crystal  case  functional  remark  reaction energy of the same dissociation from separated reactants to the lowest-energy product found (bonding may differ from the equation) [eV]
fluorinated anatase TiO2(001), with 4.7 terminal F per nm²  etch step HCl(g) → Cl (on 1 Ti) + H (on 1 O) (HCl splitting its H-Cl bond, starting over Ti and O), simulation cell with a 1.28 nm² cross-section parallel to the surface  r2SCAN+rVV10  not checked against measurements; other bonds change too  -0.75